zinc-blende MgS, partner: Ag(001) by r²SCAN → work of adhesion Wad on Ag(001) (r2SCAN) 0.46 J/m², wetting ratio with the silver (001) surface calculated using the r²SCAN meta-GGA 0.23, r2SCAN interface energy with Ag(001) 1.21 J/m²